{"compound": "MgO (100) [Fm-3m]/ErNiSb (100) [F-43m] interface", "method": "r2SCAN+rVV10", "work of separation per unit area [J/m^2]": 0.806, "shortest interfacial contact distance [Å]": 2.00, "interface dipole potential [eV]": -1.38}
{"compound": "RbF (100) [Fm-3m]/PbTiO3 (100) [P4mm] interface", "method": "r2SCAN+rVV10", "work of separation per unit area [J/m^2]": 1.69, "shortest interfacial contact distance [Å]": 2.07, "interface dipole potential [eV]": -2.40}
{"compound": "PbSe (110) [Fm-3m]/InAs (110) [F-43m] interface", "method": "r2SCAN+rVV10", "work of separation per unit area [J/m^2]": 0.916, "shortest interfacial contact distance [Å]": 2.71, "interface dipole potential [eV]": -0.330}
{"compound": "CdS (10-10) [P6_3mc]/Lu2SiO5 (10-1) [C2/c] interface", "method": "r2SCAN+rVV10", "work of separation per unit area [J/m^2]": 0.704, "shortest interfacial contact distance [Å]": 2.20, "interface dipole potential [eV]": 0.296}
{"compound": "AlAs0.25Sb0.75/Hg0.375Zn0.625Te on GaSb(110)", "method": "HSE06+SOC", "VBO (AlAs0.25Sb0.75 − Hg0.375Zn0.625Te) [eV]": -0.104, "calculated energy gap of AlAs0.25Sb0.75 [eV]": 1.46, "calculated energy gap of Hg0.375Zn0.625Te [eV]": 0.985}
{"compound": "rhombohedral Hf2TaN", "space_group": "No. 166", "method": "r2SCAN meta-GGA", "density [g cm⁻³]": 14.15, "energy above the convex hull of competing phases [meV/atom]": 88, "cohesion energy [eV per atom]": 7.30, "electronic density of states at the Fermi level N(EF) [per eV per atom]": 0.72}
{"compound": "SrO (100) [Fm-3m]/LiF (100) [Fm-3m] interface", "method": "r2SCAN+rVV10", "work of separation per unit area [J/m^2]": 0.395, "shortest interfacial contact distance [Å]": 1.97, "interface dipole potential [eV]": -0.0565}
{"compound": "Zn0.375Cd0.625Se/MgS on Zn0.625Cd0.375Se(001)", "method": "HSE06+SOC", "CBO (MgS − Zn0.375Cd0.625Se) [eV]": 1.26, "VBO (Zn0.375Cd0.625Se − MgS) [eV]": 1.47, "calculated energy gap of Zn0.375Cd0.625Se [eV]": 1.60, "calculated energy gap of MgS [eV]": 4.33}
{"compound": "triclinic ordered In0.5Ga1.5O3", "space_group": "No. 2", "method": "r2SCAN meta-GGA", "density [g cm⁻³]": 6.13, "energy above the convex hull of competing phases [meV/atom]": 12, "cohesion energy [eV per atom]": 4.81}
{"compound": "PdAs2 (110) [Pa-3]/BaSnO3 (110) [Pm-3m] interface, coincidence cell 2", "method": "r2SCAN+rVV10", "shortest interfacial contact distance [Å]": 2.09, "interface dipole potential [eV]": -0.0422}
{"compound": "P63/mmc La(0001) on Fm-3m CdF2(111)", "method": "r2SCAN+rVV10", "remark": "this method failed a lab check: work of separation", "work of separation per unit area [J/m^2]": 2.07}
{"compound": "Hf6RuSb2", "space_group": "P-62m", "method": "r2SCAN meta-GGA", "remark": "the crystal is unstable", "energy released on reaction with solid magnesium [eV per Mg atom]": 0.43}
{"compound": "PtCoO2 (01-12) [R-3m]/NdMg2 (110) [Fd-3m] interface", "method": "r2SCAN+rVV10", "work of separation per unit area [J/m^2]": 3.05, "shortest interfacial contact distance [Å]": 2.00, "work function of PtCoO2 minus that of NdMg2 [eV]": 1.80}
{"compound": "AlN/Al0.625Ga0.375N on GaN(0001)", "method": "HSE06+SOC", "CBO (Al0.625Ga0.375N − AlN) [eV]": -0.618, "calculated energy gap of AlN [eV]": 5.08, "calculated energy gap of Al0.625Ga0.375N [eV]": 4.31}
{"compound": "Ti (0001)/ThO2 (110)", "method": "r2SCAN+rVV10", "remark": "this method failed a lab check: a work of adhesion's change between two substrates", "interface separation energy [J/m^2]": 1.87, "effective work of adhesion min(W_sep, 2γ_metal) [J/m^2]": 1.87, "contact angle θ [degrees]": 103}
{"compound": "cubic ordered Zr0.25Ti0.75FeSb", "space_group": "No. 215", "method": "r2SCAN meta-GGA", "density [g cm⁻³]": 7.09, "energy above the convex hull of competing phases [meV/atom]": 52, "cohesion energy [eV per atom]": 4.42, "electronic density of states at the Fermi level N(EF) [per eV per atom]": 0.38}
{"compound": "SrTiO3 (100) [Pm-3m] on top of Ba2MgWO6 (100) [Fm-3m]", "method": "r2SCAN+rVV10 with HSE06 band edges", "VBO (SrTiO3 − Ba2MgWO6) [eV]": 0.505, "CBO (SrTiO3 − Ba2MgWO6) [eV]": -0.449}
{"compound": "Pm-3m ScPt3(100) on F-43m AlSb(100)", "method": "r2SCAN+rVV10", "shortest interfacial contact distance [Å]": 2.41, "interface dipole potential [eV]": -0.167}
{"compound": "Ta(110) on TiO2(110) (brookite structure)", "method": "r2SCAN+rVV10", "remark": "this method failed a lab check: a work of adhesion's change between two substrates", "interface separation energy [J/m^2]": 2.61, "effective work of adhesion min(W_sep, 2γ_metal) [J/m^2]": 2.61, "contact angle θ [degrees]": 95.0}
{"compound": "Fm-3m NaCl(100) on I23 Bi12SiO20(110)", "method": "r2SCAN+rVV10", "work of separation per unit area [J/m^2]": 0.293, "shortest interfacial contact distance [Å]": 2.38, "interface dipole potential [eV]": 0.447}
{"compound": "YPt3 (100) [Pm-3m]/MgO (100) [Fm-3m] interface", "method": "r2SCAN+rVV10", "remark": "this method failed a lab check: work of separation", "work of separation per unit area [J/m^2]": 1.40}
{"compound": "BaTiF6 (11-20) [R-3m]/SrNiF6 (10-10) [R-3m] interface", "method": "r2SCAN+rVV10", "work of separation per unit area [J/m^2]": 0.230, "shortest interfacial contact distance [Å]": 2.53, "interface dipole potential [eV]": -0.104}
{"compound": "single-layer HfSe2 contacted by ZrN (100)", "method": "r2SCAN+rVV10 with HSE06 band edges", "remark": "this method failed a lab check: a barrier's change between two contacts, against spectra", "Schottky barrier to the conduction band [eV]": 0.135, "Schottky barrier to the valence band [eV]": 1.00}
{"compound": "Ir (001)/Li2O (111)", "method": "r2SCAN+rVV10", "remark": "this method failed a lab check: a work of adhesion's change between two substrates", "interface separation energy [J/m^2]": 1.14, "effective work of adhesion min(W_sep, 2γ_metal) [J/m^2]": 1.14, "contact angle θ [degrees]": 133}
{"compound": "rhombohedral Cu2Mg11S12", "space_group": "No. 166", "method": "r2SCAN meta-GGA", "volume per atom [Å³ per atom]": 17.2}
{"compound": "NaBr (100) [Fm-3m]/ZrSe3 (001) [P2_1/m] interface", "method": "r2SCAN+rVV10", "work of separation per unit area [J/m^2]": 0.213, "shortest interfacial contact distance [Å]": 3.48, "interface dipole potential [eV]": 0.0726}
{"compound": "hexagonal CaIn2", "space_group": "No. 194", "method": "r2SCAN meta-GGA", "magnetic moment [μ_B/atom]": 0.00}
{"compound": "NdTe (100) [Fm-3m]/CaO (100) [Fm-3m] interface", "method": "r2SCAN+rVV10", "remark": "this method failed a lab check: work of separation", "work of separation per unit area [J/m^2]": 0.502}
{"compound": "ZnSe (111)A [F-43m]/La2O3 (0001) [P-3m1] interface", "method": "r2SCAN+rVV10", "work of separation per unit area [J/m^2]": 1.13, "shortest interfacial contact distance [Å]": 2.04, "interface dipole potential [eV]": 1.14}
{"compound": "R-3m CdCN2(01-12) on I-42m Zr3GeO8(001)", "method": "r2SCAN+rVV10 with HSE06 band edges", "VBO (CdCN2 − Zr3GeO8) [eV]": 2.13, "CBO (CdCN2 − Zr3GeO8) [eV]": 0.00801}
{"compound": "single-layer Sb2Te3 contacted by Rh (111)", "method": "r2SCAN+rVV10 with HSE06 band edges", "remark": "this method failed a lab check: a barrier's change between two contacts, against spectra", "Schottky barrier to the conduction band [eV]": -0.144, "Schottky barrier to the valence band [eV]": 0.878}
{"compound": "KTaO3 (100) [Pm-3m] on top of C (100) [Fd-3m]", "method": "r2SCAN+rVV10 with HSE06 band edges", "VBO (KTaO3 − C) [eV]": -1.52, "CBO (KTaO3 − C) [eV]": -3.40}